gaseous Cu(Me-amd)2, name: bis(N,N'-dimethylacetamidinato)copper
functional: G0W0@ωB97X-D3(BJ)//ωB97X-D3(BJ)
remark: not checked against measurements
binding energy of occupied level 7 (counted from the highest, with levels of like energy grouped): 10.0 eV
binding energy of occupied level 8 (counted from the highest, with levels of like energy grouped): 10.2 eV
binding energy of occupied level 9 (counted from the highest, with levels of like energy grouped): 10.4 eV
binding energy of occupied level 10 (counted from the highest, with levels of like energy grouped): 10.5 eV
binding energy of occupied level 11 (counted from the highest, with levels of like energy grouped): 10.6 eV
binding energy of occupied level 12 (counted from the highest, with levels of like energy grouped): 10.8 eV

bixbyite In$_{2}$O$_{3}$, $\mathrm{V_{In}}$-$\mathrm{Zn_{In}}$ complex, first In site 6-coordinate by O, mean 2.18 Å, second In site 6-coordinate by O, mean 2.19 Å, spin-only moments 3 μB (charge +1) and 2 μB (charge 0)
functional: DD-r²SCAN
remark: the same atoms are lower as another defect; the spin is unsure; the host also self-traps holes; such values missed their lab check
vertical emission energy if radiative (hole capture at charge 0): 0.33 eV
vertical photoionization energy (hole release from charge +1): 2.50 eV

BN [F-43m], $\mathrm{C_{N}}$-$\mathrm{Be_{B}}$ complex, charge 0, atom: Be with 3 N at 1.59 Å and 1 C at 2.04 Å, part of the defect
functional: r²SCAN ΔSCF
remark: such values missed their lab check, which had only other elements; functionals differ on Be's initial-state shifts; less sure, as charge may have moved towards the hole
final-state (screening) part of the Be 1s shift (relative to Be on B's site at charge -1): -0.20 eV

β-Si$_{3}$N$_{4}$(0001) with NH$_{2}$ and NH coverages of 6.0 and 6.0 nm⁻², band of the Si-N stretch of NH2 bonded to Hf and Si (4 modes per cell) at the reacting site after the step N-H* + Hf(OMe)4 → N-Hf(OMe)3* + MeOH, A$_{cell}$ = 1.5 nm²
functional: GGA-PBEsol
remark: not checked against measurements; the product may have lower forms
infrared intensity (per cell, field normal to the surface): 160 km/mol

reaction of adsorbed IrCl(CO)$_{3}$ with adsorbed Zn to give adsorbed Ir(CO)$_{3}$ and adsorbed ZnCl on Ir(111) pre-covered with 15.5 Zn atoms per nm², lateral cell area: 1.03 nm²
functional: harmonic transition-state theory on r²SCAN+rVV10//rev-vdW-DF2
remark: the same calculation in rev-vdW-DF2 missed its lab check on clean surfaces' barriers; it may split as it lands; the barrier may be too low, as DFT didn't follow the whole path; DFT didn't follow the whole path; may be too fast, as any rise to the separated fragments isn't counted
log10 of the forward rate constant in s⁻¹ (200 °C, per site at unit coverages): 9.5
log10 of the forward rate constant in s⁻¹ (300 °C, per site at unit coverages): 10.0
log10 of the forward rate constant in s⁻¹ (400 °C, per site at unit coverages): 10.3

the reaction MoO2(acac)2(g) + 1/2 CH3OH(g) → Mo(s) + 13/2 CO(g) + 4 CH4(g), acac: acetylacetonate
functional: r²SCAN+rVV10//rev-vdW-DF2
remark: this method missed its lab check, putting depositions too far uphill
electronic reaction energy: 7.55 eV
reaction free energy with each gas at 1 bar (200 °C): 0.36 eV
reaction free energy with each gas at 1 bar (300 °C): -0.99 eV
reaction free energy with each gas at 1 bar (400 °C): -2.31 eV

3C-SiC [F-43m], B on Si's site next to a vacancy of C, 3C polytype, charge +1, C3v symmetry, local vibrational mode: the only one, mostly of atoms other than the defect's B, 2-fold degenerate, in a phonon gap
functional: HSE06 at r²SCAN's lattice
remark: its lab check passed, but had no case like this
harmonic wavenumber: 701 cm-1

BaF$_{2}$ [Fm-3m], fluorite structure, (111)[11-2] shear, other stress components relaxed
functional: r2SCAN meta-GGA
shear modulus (at small strain): 25.2 GPa